First-principles data

NaHfTaWO8 in I-4, No. 82 by r2SCAN → formation enthalpy -2.9 eV atom⁻¹
ScMn2Co3 intermetallic in R3m, No. 160 by r2SCAN → formation enthalpy -0.2 eV atom⁻¹
mercury oxide (Hg3O) in P4_2/ncm, No. 138 by r2SCAN+rVV10 → formation enthalpy -0.2 eV atom⁻¹
CoHBO3 in Cc by r2SCAN → formation enthalpy -1.7 eV atom⁻¹